[PBE0-D3(BJ)//ωB97X-D3(BJ)] the gas-phase dissociative electron attachment e⁻ + SnCl2I → SnCl2 + I⁻ (remark: not checked against measurements): thermodynamic energy threshold E_thr at 0 K = -2.07 eV
[ωB97M-V//ωB97X-D3(BJ)] the gas-phase ion-pair formation e⁻ + GeF2Br2 → GeF2Br⁺ + Br⁻ + e⁻ (remark: not checked against measurements): thermodynamic energy threshold E_thr at 0 K = 9.13 eV
[B2GP-PLYP-D3(BJ)//ωB97X-D3(BJ)] gas-phase DEA reaction BH2(OH) + e⁻ → BH(OH) + H⁻ (remark: not checked against measurements): thermodynamic energy threshold E_thr at 0 K = 3.84 eV
[CCSD(T)//ωB97X-D3(BJ)] e + VO2 → O + VO+ + 2e (dissociative ionization, gas phase) (remark: not checked against measurements; some of this molecule's thresholds have a large triples correction): thermodynamic energy threshold E_thr at 0 K = 13.01 eV
[B2GP-PLYP-D3(BJ)//ωB97X-D3(BJ)] gas-phase dissociative ionization e⁻ + PdH(acac) → Pd(acac) + H⁺ + 2 e⁻, acac: acetylacetonato (remark: not checked against measurements): thermodynamic energy threshold E_thr at 0 K = 15.80 eV
[PBE0-D3(BJ)//ωB97X-D3(BJ)] gas-phase DEA reaction BOI + e⁻ → BO + I⁻ (remark: not checked against measurements): thermodynamic energy threshold E_thr at 0 K = 0.69 eV
[PBE0-D3(BJ)//ωB97X-D3(BJ)] the gas-phase ion-pair formation e⁻ + Al(NMe3) → Al⁻ + NMe3⁺ + e⁻ (remark: not checked against measurements): thermodynamic energy threshold E_thr at 0 K = 7.77 eV
[B2GP-PLYP-D3(BJ)//ωB97X-D3(BJ)] gas-phase dissociative ionization e⁻ + AlMe(NH3) → AlMe⁺ + NH3 + 2 e⁻ (remark: not checked against measurements): thermodynamic energy threshold E_thr at 0 K = 8.07 eV
[B2GP-PLYP-D3(BJ)//ωB97X-D3(BJ)] reaction AlClBr2(g) + e⁻ → AlBr2⁺(g) + Cl⁻(g) + e⁻ (remark: not checked against measurements): thermodynamic energy threshold E_thr at 0 K = 8.83 eV
[PBE0-D3(BJ)//ωB97X-D3(BJ)] As(OH)2⁻ formation through loss of neutral OH in DEA to gaseous As(OH)3 (remark: not checked against measurements): thermodynamic energy threshold E_thr at 0 K = 3.08 eV
[B2GP-PLYP-D3(BJ)//ωB97X-D3(BJ)] the gas-phase dissociative electron attachment e⁻ + WOCl4(NCMe) → WOCl4⁻ + MeCN, NCMe: acetonitrile (remark: not checked against measurements): thermodynamic energy threshold E_thr at 0 K = -2.73 eV
[r2SCAN-D4//ωB97X-D3(BJ)] gas-phase ion-pair formation e⁻ + BH2(NHMe) → BH2⁻ + NHMe⁺ (rearranged) + e⁻ (remark: not checked against measurements; a ground state's spin is unsure): thermodynamic energy threshold E_thr at 0 K = 11.26 eV
[ωB97M-V//ωB97X-D3(BJ)] reaction TaOI2(g) + e⁻ → TaI2⁺(g) + O⁻(g) + e⁻ (remark: not checked against measurements): thermodynamic energy threshold E_thr at 0 K = 14.02 eV
[PBE0-D3(BJ)//ωB97X-D3(BJ)] WOCl4⁻ formation through loss of neutral H2O in DEA to gaseous WOCl4(OH2) (remark: not checked against measurements): thermodynamic energy threshold E_thr at 0 K = -3.00 eV
[ωB97M-V//ωB97X-D3(BJ)] dissociative (e,2e) ionization of gas-phase RuH(CO)3 to CO⁺ and neutral RuH(CO)2 (remark: not checked against measurements): thermodynamic energy threshold E_thr at 0 K = 15.72 eV
[ωB97M-V//ωB97X-D3(BJ)] e + BH(AsH3) → H + B(AsH3)+ + 2e (dissociative ionization, gas phase) (remark: not checked against measurements; a ground state's spin is unsure; a species has a lower, rearranged form; the neutral has a lower form): thermodynamic energy threshold E_thr at 0 K = 10.15 eV